{"compound": "baddeleyite-type hafnium oxide", "system": "Ta_{Hf}–Lu_{Hf} center, charge +1, spin 1/2, about C1 symmetry, nucleus: O with 1 Ta at 1.91 Å, 1 Hf at 2.19 Å and 1 Lu at 2.20 Å, 2.85 Å from the atom with the most spin", "method": "HSE06", "Fermi contact hyperfine coupling a_iso of ¹⁷O [MHz]": -5.52, "anisotropic part b of the ¹⁷O hyperfine interaction (A∥ = a_iso + 2b) [MHz]": -4.58, "eQV_zz/h at the ¹⁷O nucleus [MHz]": 1.02, "EFG asymmetry parameter η": 0.65, "atomic spin population (Voronoi partitioning) [electrons]": 0.025, "s-orbital spin population in the atom's PAW sphere [electrons]": 0.001}